crystal  system  method  remark  bulk-to-segregation-site energy difference for the solute, substitutional in bulk NiSi2 as reference (negative = exothermic segregation) [eV]
P substituting for Ni at the Si-terminated NiSi2(111)/Ti-terminated TiN(111) coincidence interface  substitution at the most open Ni site, coverage one solute per 0.88 nm², 7 and 12 surface cells matched, relative rotation 10.9°, TiN strained -2.8% and -2.8%  r²SCAN  not checked against measurements; an idealized interface, with no sites tried inside the TiN  -1.73